Calculated properties

We ran HSE06 on r2SCAN geometries on an O atom (neighbours Ga at 1.89 Å (which has 4 O), Ga at 1.92 Å (4 O), In at 2.37 Å (6 O), In at 2.38 Å (4 O); 2.63 Å from the defect) at an O vacancy (charge +1; the missing O was bonded to 2 In and 1 Ga; nearest metals In at 2.0 Å, In at 2.1 Å, Ga at 2.3 Å, Ga at 3.5 Å and In at 3.8 Å) in amorphous InGaZnO4 cooled from the melt at 270 K/ps (remark: not checked against measurements; a learned potential made the glass; this form is never the stable one in HSE06) and found that its isotropic hyperfine interaction constant of the ¹⁷O nucleus is -71.0 MHz, its ¹⁷O hyperfine principal value (smallest in magnitude) is -60.6 MHz, its ¹⁷O hyperfine principal value (intermediate in magnitude) is -60.7 MHz and its ¹⁷O hyperfine tensor eigenvalue of greatest magnitude is -91.6 MHz.